DFT results

Compound & Space group & System & Method & Lowest optical phonon at the zone centre (negative if imaginary) [cm⁻¹] \\
\hline
tetragonal Ba2Al2O5 & P4/mmm & - & rigid-ion Morse (force field) & 105.1 \\
Ba2Mg2AgAu3Zn2 & C2 & - & MACE-MPA-0 (machine-learned potential) & 17.06 \\
tetragonal HfZrB2 & P4/mmm & at the lattice parameters of HfZrC2 & DFT-r2SCAN & 149.5 \\
hcp Mg & P63/mmc & +2% isotropic strain within the (0001) plane & PET-OMat-S (machine-learned potential) & 133.1 \\
monoclinic In2Al10AsP7Sb4 & Cm & - & SevenNet-0 (machine-learned potential) & 27.71 \\
tetragonal W4SiC & P4/mcc & - & PET-MAD-S 1.6 (machine-learned potential) & 95.78 \\
trigonal In2PAs & P3m1 & - & DFT-r2SCAN & 38.51 \\
rhombohedral Sc2CF2 & R-3m & - & rev-vdW-DF2 & 171.3 \\
tetragonal LaAg2BiO2Se2 & P4mm & - & SevenNet-0 (machine-learned potential) & 15.20 \\
hexagonal Mg2CdBN3 & P63/mmc & - & AM05 & 32.54 \\
orthorhombic CrMn2AlB4 & Pmmm & - & DFT-PBEsol & 168.7 \\
orthorhombic MgRh4In3 & Cmmm & - & PET-OMAD-S (machine-learned potential) & 99.89 \\
orthorhombic AgNa2AsS4 & Pmn21 & - & MACE-MPA-0 (machine-learned potential) & 26.81 \\
BaMgBiTaO6 & F-43m & - & DFT-PBEsol & -260.8 \\
TaMoCo3Ni3 & Amm2 & - & DFT-PBEsol & 113.7 \\
BaLaNiSbO6 & Cm & - & CHGNet 0.3.0 (machine-learned potential) & 62.93 \\
Mn3Co2 & C2/c & - & MEAM (force field) & 111.4 \\
tetragonal Y2Mn3OsSi4 & P-4m2 & - & DFT-PBEsol & 104.0 \\
monoclinic Na2LaScTe4 & P2/m & - & DFT-PBEsol & 45.19 \\
Ga3PAs2 & I-4m2 & - & SevenNet-0+D3(BJ) (machine-learned potential) & 76.31 \\
monoclinic Ta5Ni & C2/m & - & PET-OMat-S (machine-learned potential) & 98.51 \\
monoclinic ScY2AlGaN5 & Cm & - & DFT-PBEsol & 99.47 \\
trigonal Ti3Mn5Co3Zn & P3m1 & - & SevenNet-l3i5 (machine-learned potential) & 57.84 \\
orthorhombic NiAl3 & Pmmm & +1.6% isotropic strain within the (001) plane & DFT-r2SCAN & 158.1 \\
rhombohedral CsIO3 & R3m & - & BLYP & 63.79 \\
triclinic C4H5BrIN3 & P-1 & - & PET-MAD-S 1.6+D3(BJ) (machine-learned potential) & 40.03 \\
tetragonal Ru8Ag & I4/mmm & - & PET-OMat-S (machine-learned potential) & -201.0 \\
tetragonal TiVSi & P4/nmm & - & DFT-PBEsol & 164.6 \\
rhombohedral Sc2YS & R-3m & - & SevenNet-l3i5 (machine-learned potential) & 75.23 \\
monoclinic Sr2CaMgCu4As4 & C2/m & - & DFT-PBEsol & 66.88 \\
SrCd6Zn4 & P-6m2 & - & DFT-PBEsol & 32.48 \\
HfCo4Zn2Ge & P4/mmm & - & MACE-MPA-0 (machine-learned potential) & 121.4 \\